Simulation summary

Formula & Space group & Case & Functional & Remark & Result \\
\hline
CaAgAl$_{6}$ & P4/mmm, tetragonal & neutral antisite Al on the Ca sublattice, 32-atom cell & r²SCAN & - & average outward relaxation of the first-neighbor shell around the defect -0.043 Å; maximum atomic displacement in the host lattice 0.153 Å \\
Sr$_{3}$SbO$_{6}$ & R$\bar{3}$, rhombohedral & substitutional Ta on the Sr site (site 1 of 2), 1 in 12 & HSE06 & - & substitution energy E$_{sub}$ -10.26 eV \\
HfPd$_{2}$Ag(110) & P4/mmm, tetragonal & 12.0 Å film & r²SCAN & - & density of states within about 0.2 eV of the Fermi energy 0.379 states/eV per atom \\
trigonal lithium metaniobate & - & substitutional Te on the Nb site, 12.5% Te & SCAN & doubtful & net spin magnetic moment per cell 0.481 μ_B; largest local spin magnetic moment μ$_{spin}$ 0.102 μ_B \\
CaZnIn$_{5}$ & P4/mmm, tetragonal & substitutional Na on the Ca site, 1 in 4 & r2SCAN+SOC & doubtful: it includes the strain energy of another functional's geometry & substitution energy E$_{sub}$ 1.13 eV \\
YPdBi$_{2}$ & P4/nmm, tetragonal & - & PBEsol & - & formation energy from the elements -0.69 eV per atom \\
GeSi$_{9}$C$_{2}$ & Pmm2, orthorhombic & neutral Si-site vacancy (site 9 of 9), 48-atom cell & OFR2 & - & density of states within about 0.4 eV of the Fermi energy 0.097 states/eV per atom \\
A-site-ordered perovskite YMn3Al4O12 & - & - & PBEsol & not the ground state & magnetization M 0.60 Bohr magnetons per atom \\
AgCu$_{8}$In$_{3}$ & P3m1, trigonal & neutral In-site vacancy (next to 12 Cu and 4 In), 36-atom cell, from the pure elements & BEEF-vdW & doubtful: it includes the strain energy of another functional's geometry & E$_{form}$ 0.51 eV \\
Ba$_{2}$IrO$_{4}$(100) & I4/mmm, tetragonal & 8.0 Å film & LDA & - & WF 3.06 eV \\
CdGeN$_{2}$ (cadmium germanium nitride) & - & (010) thin film, about 14 Å thick (on the ordered crystal's own axes), with Hg for the outermost Cd & PBEsol & - & mean NN distance 1.928 Å; distance between the outermost atomic planes 12.66 Å; nearest-neighbour distance from a substitution site to the rest of the slab 2.122 Å \\
NiGe (nickel monogermanide) & P6/mmm, hexagonal & (10$\bar{1}$0) slab, 5.7 Å film & r²SCAN & - & surface energy 1.48 J/m2 \\